First-principles data

1. W3Si4 (I4/mmm), neutral Si vacancy, site 4e at 0 0 0.43, Si-rich: r2SCAN meta-GGA energy of formation with atoms fixed at their unrelaxed positions 3.26 eV, change in net magnetisation 0.0 Bohr magnetons
2. rhombohedral As<sub>4</sub>HgIn<sub>4</sub>Se (R3m), Li incorporated on the Hg sublattice: HSE06 hybrid DFT E(0/-) - E<sub>VBM</sub> 0.03 eV, E<sub>CBM</sub> - E(0/-) 0.27 eV